crystal  functional  dNN(Ta) at the step foot [Å]  Bader atomic charge at the step foot [e]  absolute Hirshfeld spin moment at the foot of the step [μ_B]
Zr adatom at a close-packed Ta(110) step  DFT-PBEsol  2.76  0.54  0.00